Computed values

r2SCAN gives rhombohedral Ca2Zn7 (space group R-3m) a compression modulus of 66 GPa.

r2SCAN+rVV10 gives Hf3SnO8 (space group P-1) a compression modulus of 209 GPa.

r2SCAN predicts that orthorhombic Nb3Be2B2 (space group Immm) has a compression modulus of 222 GPa.

r2SCAN gives tetragonal Cr2GeO6 (space group P4_2/mnm) a compression modulus of 257 GPa.